Calculated properties

Formula & System & Functional & Remark & Photon energy at which the O K-edge absorption cross section first reaches 0.25 Mb [eV] & Absorption-weighted mean photon energy ⟨E⟩ at the O K edge from 528 to 548 eV [eV] & O K-edge absorption peak energy (single peak) [eV] \\
\hline
amorphous InGaZnO4 (cooled at 270 K/ps) & O atom (neighbours Ga at 1.82 Å (which has 4 O), Ga at 1.86 Å (4 O), Zn at 1.98 Å (5 O); 3.28 Å from the defect) at an O vacancy (charge 0; the missing O was bonded to 2 In and 2 Zn; nearest metals In at 1.4 Å, Zn at 2.0 Å, Zn at 2.0 Å, Zn at 3.3 Å and Ga at 3.3 Å), 1 eV broadening, energy scale calibrated to ZnO's measured peak & r²SCAN with a full core hole & such values missed their lab check; a learned potential made the glass; the structure isn't a minimum in HSE06; includes a lasting rearrangement of the glass & 532.74 & 538.86 & 535.1 \\